First-principles data

| Compound | System | Theory | Remark | Reaction free energy at 25 °C [kJ/mol] |
|---|---|---|---|---|
| H2O + GeH(GeH3)3 reaction yielding H2 + Ge(OH)(GeH3)3 in water | undissociated species, c = 1 mol/L, pure H2O as implicit solvent only | r²SCAN-D4/SMD//B3LYP-D4 | checked against only a few measurements | 3.7 |